| formula | symmetry | theory | volume per atom [Å³ per atom] |
|---|---|---|---|
| K6NBr3 | Fm-3m | PET-MAD-S 1.6 (machine-learned potential) | 38.4 |